First-principles data

bare RuAl(110), surface Ru atom (bonded to 6 Al and 4 Ru, and to F of the adsorbate; level with the adsorbate-free surface's top heavy atom) beside intact adsorbed WF6, coverage 1.00 per nm² / PBEsol ΔSCF on r2SCAN+rVV10 geometries (remark: its lab check passed, but had no case like this; partly dissociated, with a bond stretched by over 18%; its calibration, in a metal, may not carry over; at best metastable, as a reacted form is lower) / ruthenium 3d5/2 electron binding energy below the Fermi level after calibration against a single experimental peak 278.67 eV
(2×2)-O/Ru(0001) (0.25 ML, hcp hollow), surface Ru atom (bonded to 9 Ru, and to Xe of the adsorbate; 1.2 Å below the adsorbate-free surface's top heavy atom) beside reacted XeF2 (split into Xe (on Ru) and 2 × F (on Ru)), θ = 0.99 nm⁻² / RPBE ΔSCF on r2SCAN+rVV10 geometries (remark: its lab check passed, but had no case like this; other products may be lower) / ruthenium 3d5/2 electron binding energy below the Fermi level after calibration against a single experimental peak 279.59 eV / binding energy offset of the ruthenium 3d5/2 photoemission peak from the substrate's own peak -0.41 eV
a-InGaZnO4 functionalized with OH at 6.9 groups/nm², Ru atom (in a molecule with no bond to the surface; bonded to 10 C) of intact adsorbed Ru(EtCp)2, θ = 0.86 nm⁻² / PBEsol ΔSCF on r2SCAN+rVV10 geometries (remark: its lab check passed, but had no case like this; one small patch, and a learned potential made the glass; the surface is metastable, as it has a lower form; its calibration, in a metal, may not carry over; less sure for a transition metal in a compound) / Ru 3d5/2 core ionization energy (relative to the vacuum level of the surface with no adsorbate, calibrated using one experimental peak) 285.05 eV